Calculated properties

compound & symmetry & system & experiment & theory & remark & calculated band gap [eV] \\
\hline
CePdCd & P-62m & - & - & HSE06 & - & 0.0 \\
Fe3Al & P63/mmc & (10-10) surface, 8.8 Å film & bulk Fe3Al (Fm-3m): band gap 0 eV (metallic, no gap) & r²SCAN & - & 0.0 \\
La4 Sr1(110) surface & I4/mmm, No. 139 & 7.8 Å film & - & PBEsol & - & 0.0 \\
Ag2 Ca1 Li2 P2(10$\bar{1}$1) surface & R$\bar{3}$m, No. 166 & 10.9 Å film & - & HSE12 & - & 1.1 \\
Cu1 Mg6 Pd2 & P$\bar{3}$m1, No. 164 & - & - & HSE06 & - & 0.0 \\
Al1 Ga1 In2 Te4(100) surface & I$\bar{4}$2m, No. 121 & 12.4 Å film & - & r²SCAN & - & 0.4 \\
arsenopyrite-type FeAsTe(010) surface & - & 12.1 Å film & - & v2-sregTM & - & 0.3 \\
Pd4 Rh1 Zn5(101) surface & P4/mmm, No. 123 & 11.9 Å film & - & HSE06 & - & 0.0 \\
S1 Se3 Te1 Zn5(11$\bar{2}$0) surface & R3m, No. 160 & 8.0 Å film & - & HSE06 & - & 2.7 \\
PuCl3 & P63/m & - & - & PBEsol & doubtful & 0.0 \\
MgAu2AgAl2 & P-3m1 & - & - & WC & - & 0.0 \\
Cu8 Si1(110) surface & I4/mmm, No. 139 & 16.0 Å film & - & HSE06 & - & 0.0 \\
stillwellite-type strontium borophosphate & - & - & - & revTPSS & - & 5.7 \\
Br6 Ca1 Li1 Mg1 Na1 & R3, No. 146 & - & - & GW (G0W0 from HSE06) & - & 7.0 \\
Ca3 In4 Mg1(110) surface & P4/mmm, No. 123 & 10.5 Å film & - & HSEsol & - & 0.0 \\
Sn3GeSe4S4 & P1 & - & - & r2SCAN+D3(BJ) & - & 1.9 \\
Nb5Au & P-1 & - & - & HSE06 & - & 0.0 \\
Ba3 P4 Zn2 & C2/m, No. 12 & - & - & r2SCAN+D3(BJ)-ATM & - & 0.0 \\
Pt2 Ta1(001) surface & Immm, No. 71 & 12.7 Å film & - & PBEsol & - & 0.0 \\
Cu1 Ni1 Zr4(100) surface & I422, No. 97 & 6.5 Å film & - & HISS & - & 0.0 \\
Ba1 Ca1 Pb1 Se4 Sr1 & P2/m, No. 10 & - & - & HSE06 & - & 2.8 \\
Ag2 Ra1 Se4 Si1(001) surface & I222, No. 23 & 4.2 Å film & - & HSE06 & - & 3.0 \\
Y6CoCu5 & Immm & (001) surface, 7.2 Å film & - & PBEsol & - & 0.0 \\
Zr3FeN & Cmcm & (110) surface, 12.5 Å film & - & SG4 & - & 0.0 \\